First-principles data

With r²SCAN+U, we obtain for monoclinic VNiO4 in C2/m an rms displacement u_rms of O along [100] at T = 298 K of 0.085 Å, a root mean square displacement (RMSD) of O along the crystallographic b axis at 298 K of 0.085 Å and a square root of the c-axis mean-square displacement (MSD) of O at 298 K of 0.096 Å. With r²SCAN+SOC, we obtain for holes in CuPSe4 in C2/c (remark: The undoped crystal's own electrons and holes change the coefficient by 10 μV/K or more up to 10¹⁸ per cm³ at 600 K and up to 10²⁰ at 900 K, and the second set's often at heavier doping and lower temperature too. Those values, of which some even have their sign reversed, hang on the gap, and on giving electrons and holes the same relaxation time. r2SCAN usually makes a gap too narrow. HSE06 gives these bands a gap of 1.24 eV) a 600 K Seebeck coefficient when doped to 1e+18 carriers per cubic centimeter of 308 μV/K, a 600 K Seebeck coefficient when doped to 1e+19 carriers per cubic centimeter of 547 μV/K, a 600 K Seebeck coefficient when doped to 1e+20 carriers per cubic centimeter of 358 μV/K and a 600 K Seebeck coefficient when doped to 1e+21 carriers per cubic centimeter of 167 μV/K. With DFT (r2SCAN), we obtain for monoclinic CdSiAsP in Cc (T = 300 K) an a-axis lattice thermal conductivity of a single 100 nm grain of 3.4 W m⁻¹ K⁻¹, a lattice thermal conductivity κL of an individual 100 nm crystallite along the b axis of 2.9 W m⁻¹ K⁻¹ and a c-axis lattice thermal conductivity of a single 100 nm grain of 3.4 W m⁻¹ K⁻¹. With r²SCAN+rVV10, we obtain for monoclinic SnBa2Se2S2 in P2_1/m (T = 300 K) a phonon frequency below which 50% of the heat is carried of 27 1/cm and a phonon frequency below which 90% of the heat is carried of 162 1/cm. With r²SCAN+rVV10, we obtain for Al2Te2Se in Imm2 (at 300 K) an a-axis lattice thermal conductivity of a single 100 nm grain of 6.1 W m⁻¹ K⁻¹, a lattice thermal conductivity κL of an individual 100 nm crystallite along the b axis of 3.7 W m⁻¹ K⁻¹ and a c-axis lattice thermal conductivity of a single 100 nm grain of 2.7 W m⁻¹ K⁻¹. Calculations on Zn2Fe3CrO8 in R-3m with r²SCAN+U yield a square root of the c-axis mean-square displacement (MSD) of Zn at 298 K of 0.071 Å, a root-mean-square displacement of zinc perpendicular to the c axis at 298 K of 0.074 Å, a square root of the c-axis mean-square displacement (MSD) of Fe at 298 K of 0.070 Å, a root-mean-square displacement of iron perpendicular to the c axis at 298 K of 0.066 Å, a square root of the c-axis mean-square displacement (MSD) of Cr at 298 K of 0.055 Å and a root-mean-square displacement of chromium perpendicular to the c axis at 298 K of 0.061 Å. With r²SCAN+rVV10, we obtain for triclinic CrGa2S4 in P-1 an average phonon wavenumber of 222 1/cm, a Debye temperature from the mean lattice vibrational frequency of 426 K, a widest phononic band gap of 34 1/cm, a zero-point vibrational energy of 41.3 meV/atom and a specific heat cv at 298 K of 0.489 kJ/(kg K). Calculations on Y2Te4O11 in C2/c with DFT (r2SCAN) yield a vibrational frequency with the highest IR intensity of 558 1/cm, a highest infrared intensity among the vibrational modes of 1763 km/mol, an infrared intensity sum of 15180 km/mol and a highest polar LO phonon frequency of 817 1/cm. With r²SCAN+SOC, we obtain for electron carriers in orthorhombic Zn5Te4S in Imm2 a maximum PF/τ at 300 K of 3.7 ×10¹⁰ W/(m K² s), a maximum PF/τ at 600 K of 10 ×10¹⁰ W/(m K² s) and a maximum PF/τ at 900 K of 18 ×10¹⁰ W/(m K² s). Calculations on trigonal Zn7MgO8 in P3m1 with DFT (r2SCAN) (remark: signs depend on the cell's orientation) yield a piezoelectric matrix element e15 (stress-charge form) of -0.49 C/m², a piezoelectric matrix element e22 (stress-charge form) of 0.01 C/m², a piezoelectric matrix element e31 (stress-charge form) of -0.64 C/m² and a piezoelectric matrix element e33 (stress-charge form) of 1.31 C/m². With r²SCAN+SOC, we obtain for orthorhombic Cd2HgSeS2 in Cmc2_1 (remark: The undoped crystal's own electrons and holes change the coefficient by 10 μV/K or more up to 10¹⁸ per cm³ at 900 K, and the second set's often at heavier doping and lower temperature too. Those values hang on the gap, and on giving electrons and holes the same relaxation time. r2SCAN usually makes a gap too narrow. HSE06 gives these bands a gap of 1.34 eV) a ni at 600 K of 5.7e+15 per cm³ and a ni at 900 K of 1.7e+17 per cm³. With DFT (r2SCAN), we obtain for orthorhombic Lu2SrO4 in Pnma (T = 600 K) a median heat-carrier speed in the most thermally conductive direction of 2.0 km/s and a κ-weighted median phonon lifetime for transport along the most conductive direction of 3.0 ps.